crystal; space group; theory; average volume per atom [A^3/atom]
Al4GaFe7; Cm, monoclinic; DFT (r2SCAN); 12.7